Computed values

Task: estimate the DFT-PBEsol result for the MnCoSi₂ (001) surface (space group P2₁) (no spin).
Answer: surface formation energy 2.43 J m-2

Q: What does r2SCAN+rVV10 give for the BiTeSe₄ (11-1) surface (space group P2/m)?
A: The surface formation energy is 0.28 J m-2.

Task: estimate the DFT-r2SCAN result for the Ba₂AgScO₄ (210) surface (space group P4/mmm).
Answer: surface formation energy 0.94 J m-2

Task: estimate the r2SCAN+U+rVV10 result for the TiGeO₃ (0001) surface (space group R-3).
Answer: surface formation energy 0.13 J m-2

Task: estimate the DFT-r2SCAN result for the (111) surface of Cu5S4 (space group I-42m).
Answer: surface formation energy 0.54 J m-2

Task: estimate the DFT-r2SCAN result for the Ti₂Ge₃ (021) surface (space group Cmce).
Answer: surface formation energy 1.44 J m-2

Task: estimate the DFT-r2SCAN result for the ZrCuGa (10-12) surface (space group P6₃/mmc).
Answer: surface formation energy 1.55 J m-2

Q: What does DFT-r2SCAN give for the scheelite-type BaMoO₄ (001) surface (space group I4₁/a)?
A: The surface formation energy is 0.43 J m-2.

Task: estimate the DFT-r2SCAN result for the foordite SnNb₂O₆ (110) surface.
Answer: surface formation energy 0.69 J m-2

Task: estimate the DFT-r2SCAN result for the La₂CuAu₂ (31-3) surface (space group C2/m).
Answer: surface formation energy 0.94 J m-2

Task: estimate the DFT-r2SCAN result for the (011) surface of LiH2AsO4 (space group Pna21).
Answer: surface formation energy 0.43 J m-2

Task: estimate the r2SCAN+rVV10 result for the GeSb₄Se₄ (0001) surface (space group P-3m1).
Answer: surface formation energy 0.18 J m-2

Task: estimate the DFT-r2SCAN result for the TaFeAs (111) surface (space group Pnma).
Answer: surface formation energy 1.31 J m-2

Q: What does DFT-r2SCAN give for the (102) surface of ZrCuSiAs (space group P4/nmm)?
A: The surface formation energy is 1.35 J m-2.

Q: What does DFT-r2SCAN give for the Y₃Rh₄Ge₁₃ (211) surface (space group Pm-3n)?
A: The surface formation energy is 1.02 J m-2.

Task: estimate the DFT-r2SCAN result for the Mn₃Pd₇ (001) surface (space group C2/m).
Answer: surface formation energy 1.79 J m-2

Q: What does DFT-r2SCAN give for the Zr₃V₃C (111) surface (space group Fd-3m)?
A: The surface formation energy is 1.81 J m-2.

Task: estimate the DFT-r2SCAN result for the trirutile Ta₂VO₆ (100) surface.
Answer: surface formation energy 1.42 J m-2

Task: estimate the DFT-r2SCAN result for the NbNi (110) surface (space group Cmcm) (no spin).
Answer: surface formation energy 2.48 J m-2

Task: estimate the DFT-r2SCAN result for the Ba₃IrO₆ (100) surface (space group C2/m).
Answer: surface formation energy 0.84 J m-2

Task: estimate the DFT-r2SCAN result for the Hf₂Ta₂C₃ (31-1) surface (space group C2/m).
Answer: surface formation energy 2.14 J m-2

Q: What does r2SCAN+rVV10 give for the Pd₂SeI₂ (103) surface (space group I4₁/amd)?
A: The surface formation energy is 0.43 J m-2.

Task: estimate the r2SCAN+U result for the CaVSi₂O₆ (100) surface (space group C2/c).
Answer: surface formation energy 1.57 J m-2

Task: estimate the DFT-r2SCAN result for the HfPdAl (011) surface (space group Amm2).
Answer: surface formation energy 1.99 J m-2